Within r²SCAN with HSE06 band edges, V_N in Zr2N2Se (space group P6_3/mmc, hexagonal) (remark: further charges may be stable) is found to have a full width at half maximum of the emission band at 300 K for electron capture at charge +2 of 0.34 eV.
Within r²SCAN+rVV10 with HSE06 band edges, S_Cl in CdCON2H4Cl2 (space group P-1, triclinic) (2i Wyckoff site with reduced coordinates (0.19, 0.69, 0.99)) is found to have a full width at half maximum of the emission band at 300 K for electron capture at charge 0 of 0.57 eV.
Zr_Y in Y2MgSe4 (space group Fd-3m, cubic) was studied in r²SCAN+rVV10 with HSE06 band edges (remark: further charges may be stable), where its spectral width of the emission at T = 300 K (h⁺ capture, initial q = 0) equals 0.31 eV.
N on O's site in WO3 (space group Pbcn) (site 8d at 0.22 0.49 0.01) was studied in r²SCAN with HSE06 band edges, where its spectral width of the emission at T = 300 K (h⁺ capture, initial q = -1) equals 0.56 eV.
Within hybrid DFT (HSE06), V_C in 8H-SiC (Wyckoff site 2b, x = 1/3, y = 2/3, z = 0.22) is found to have a spectral width of the emission at T = 300 K (h⁺ capture, initial q = +1) of 0.52 eV.
Sb_Sn in SnF4 (space group I4/mmm, tetragonal) was studied in r²SCAN+rVV10 with HSE06 band edges, where its spectral width of the emission at T = 300 K (h⁺ capture, initial q = 0) equals 0.85 eV.
N_O in inverse spinel Zn2SnO4 (space group P4_122, tetragonal) (Wyckoff position 8d at (0.26, 0.48, 0.99)) was studied in hybrid DFT (HSE06), where its spectral width of the emission at T = 300 K (h⁺ capture, initial q = -1) equals 0.59 eV.
Within r²SCAN with HSE06 band edges, Er_Ta in B-Ta2O5 (remark: further charges may be stable) is found to have a full width at half maximum of the emission band at 300 K for electron capture at charge -1 of 0.71 eV.
Within r²SCAN with HSE06 band edges, Y_W in YWN3 (space group P2_1/m, monoclinic) (remark: further charges may be stable) is found to have a spectral width of the emission at T = 300 K (h⁺ capture, initial q = -3) of 0.37 eV.
Within r²SCAN+rVV10 with HSE06 band edges, Br_Te in Ga2Te5 (space group I4/m, tetragonal) (8h position, fractional coordinates 0.19, 0.33, 0) (remark: further charges may be stable) is found to have a spectral width of the emission at T = 300 K (h⁺ capture, initial q = 0) of 0.37 eV.
Within r²SCAN with HSE06 band edges, N_O in Ge(SeO3)2 (space group P2_1/c, monoclinic) (site multiplicity 4, Wyckoff letter e, coordinates 0.28 0.16 0.98) is found to have a full width at half maximum of the emission band at 300 K for electron capture at charge 0 of 0.68 eV.
Within r²SCAN with HSE06 band edges, Cl_O in V2O5 (space group Cc, monoclinic) (4a site at (0.52, 0.16, 0.02)) is found to have a spectral width of the emission at T = 300 K (h⁺ capture, initial q = 0) of 0.55 eV.